Computed values

an O vacancy with one H inside, in amorphous InTaO (cation ratio In:Ta = 5:1) (defect charge +1, H bridging In and Ta at 1.80 and 2.15 Å respectively, H to nearest O 2.58 Å) was studied in DFT-r2SCAN (remark: a learned potential made the glass; this method's wavenumbers just missed their lab check), where its highest harmonic wavenumber of H equals 1513 cm-1 and its Bader atomic charge of H equals -0.46 e.
H interstitial in amorphous In-Si-O (In:Si = 5:1) (charge state -1, H bonded to In (1.85 Å), closest O 2.73 Å away from H) was studied in DFT-r2SCAN (remark: a learned potential made the glass; this method's wavenumbers just missed their lab check), where its highest harmonic wavenumber of H equals 1339 cm-1 and its Bader atomic charge of H equals -0.46 e.